Task: estimate the PBEsol+D3 result for Ba substituting for Sr in orthorhombic SrB4S7 (Pmn2_1, No. 31) (1 in every 4 substituted) (remark: doubtful: it includes the strain energy of another functional's geometry).
Answer: substitution energy -0.3 eV

Q: What does GGA-PBE give for Si substituting for As in cubic Ag3AsS4 (P-43m, No. 215) (1 in every 4 substituted)?
A: The substitution energy is -1.9 eV.

Task: estimate the GGA-PBEsol result for In substituting for Sn in tetragonal SnGeO4 (P-42_1m, No. 113) (1 in every 4 substituted).
Answer: substitution energy 2.1 eV

Task: estimate the GGA-PBEsol result for S substituting for P in orthorhombic In3PAs2 (Pmm2, No. 25) (1 in every 4 substituted) (remark: doubtful).
Answer: substitution energy -0.2 eV

Task: estimate the MACE-MPA-0 (machine-learned potential) result for Cu substituting for Fe in LiFeP (P4/nmm) (1 in 8).
Answer: substitution energy 1.1 eV

Task: estimate the GGA-PBEsol result for Hf substituting for Bi in LiBiF6 (R-3) (1 in 4) (remark: doubtful: it includes the strain energy of another functional's geometry).
Answer: substitution energy -7.7 eV

Q: What does revPBE give for P substituting for Ge in diamond-cubic Ge (Fd-3m) (1 in 32) (remark: doubtful: it includes the strain energy of another functional's geometry)?
A: The substitution energy is 0.6 eV.

Q: What does AM05 give for Al substituting for Si in ZrSiC2 (R3m) (1 in 7) (remark: doubtful: it includes the strain energy of another functional's geometry)?
A: The substitution energy is 0.9 eV.

Task: estimate the GGA-PBEsol result for vanadium substituting for Zr in rhombohedral zirconium tungsten carbide (ZrWC2) (R-3m, No. 166) (1 in every 7 substituted).
Answer: substitution energy 1.8 eV

Q: What does PET-OMat-S (machine-learned potential) give for S substituting for Se (site 3 of 4) in trigonal indium gallium selenide (InGa3Se4) (P3m1, No. 156) (1 in every 16 substituted) (remark: doubtful: it includes the strain energy of another functional's geometry)?
A: The substitution energy is 0.0 eV.

Q: What does r²SCAN give for Br substituting for Se (site 7 of 7) in monoclinic Nb2W2SSe7 (Pm, No. 6) (1 in every 14 substituted) (remark: doubtful: it includes the strain energy of another functional's geometry)?
A: The substitution energy is -0.7 eV.

Task: estimate the LDA result for La substituting for Sr in cubic Li-Sr compound Li2Sr (Fd-3m, No. 227) (1 in every 16 substituted) (remark: doubtful: it includes the strain energy of another functional's geometry).
Answer: substitution energy 0.6 eV

Task: estimate the GGA-PBEsol result for V substituting for Mo in WMoO6 (P4cc) (1 in 4).
Answer: substitution energy 1.0 eV

Q: What does GGA-PBEsol give for Ni substituting for Co in fluorite-type CoSi2 (1 in every 8 substituted) (remark: doubtful: it includes the strain energy of another functional's geometry)?
A: The substitution energy is 0.1 eV.

Task: estimate the AM05 result for Mn substituting for Ti in orthorhombic hafnium titanium silicide (HfTiSi2) (Pmc2_1, No. 26) (1 in every 8 substituted) (remark: doubtful: it includes the strain energy of another functional's geometry).
Answer: substitution energy 2.1 eV

Task: estimate the GGA-PBEsol result for Sn substituting for Bi in zinc-blende GaBi (F-43m, No. 216) (1 in every 16 substituted).
Answer: substitution energy 0.0 eV

Q: What does PBE+D3(BJ) give for P substituting for Te (next to 3 Ga) in hexagonal indium gallium telluride (InGaTe2) (P-6m2, No. 187) (1 in every 16 substituted)?
A: The substitution energy is 0.7 eV.

Task: estimate the GGA-PBE result for In substituting for Mg (site 2 of 2) in Mg2CdZnO4 (Cm) (1 in 8).
Answer: substitution energy 2.9 eV

Q: What does r²SCAN give for Se substituting for N in rhombohedral Zr3CN (R3c, No. 161) (1 in every 6 substituted) (remark: doubtful: it includes the strain energy of another functional's geometry)?
A: The substitution energy is 2.4 eV.

Q: What does GGA-PBEsol give for Hf substituting for Na in C15 NaAu2 (1 in every 8 substituted) (remark: doubtful: it includes the strain energy of another functional's geometry)?
A: The substitution energy is 1.4 eV.

Task: estimate the GGA-PBEsol result for Al substituting for Si in tetragonal GeSiO4 (P-42_1m, No. 113) (1 in every 4 substituted) (remark: doubtful: it includes the strain energy of another functional's geometry).
Answer: substitution energy 1.1 eV

Q: What does LDA give for Fe substituting for Ni in rhombohedral nickel tin antimonide (NiSnSb2) (R3m, No. 160) (1 in every 7 substituted)?
A: The substitution energy is 0.9 eV.

Q: What does GGA-PBEsol give for S substituting for N (next to 2 In, 2 Sc and 2 Y) in YSc2InN4 (Pmmm) (1 in 16)?
A: The substitution energy is 1.1 eV.

Q: What does r²SCAN give for Ga substituting for Au in trigonal indium gold antimonide (InAuSb2) (P3m1, No. 156) (1 in every 9 substituted)?
A: The substitution energy is -0.7 eV.